Computed values

4H-silicon carbide (P63mc), substitutional copper on the silicon site, 4H polytype, 1×10²⁰ cm⁻³ neutral defects on hexagonal Si sites, 3 unpaired electrons each, within the RTA at 300 K
functional: HSE06 (partly with r²SCAN force constants) + T-matrix and Boltzmann transport
remark: the same calculation in r2SCAN missed its lab check; leaves out scattering by the defect's spin or reorientation; from a small supercell, whose images affect the defect strongly
phonon frequency (below which 50% of the heat is carried): 2.6 THz
phonon mean free path (below which 50% of the heat is carried): 1900 nm